Calculated properties

* LaGaOS₂ [No. 29], temperature: 600 K: r2SCAN lattice thermal conductivity (a) 2.7 W/(m K), lattice thermal conductivity (b) 1.5 W/(m K), lattice thermal conductivity (c) 3.4 W/(m K)
* Zn3MoN4 [Pmn21], at 600 K: r2SCAN lattice thermal conductivity 14 W/(m K), isotopically pure lattice thermal conductivity 14 W/(m K), lattice thermal conductivity in 100 nm grains 7.4 W/(m K), lattice thermal diffusivity 4.5 mm²/s, isochoric heat capacity 3.15 MJ/(m³ K), heat capacity weighted anharmonic linewidth percent of frequency 2.6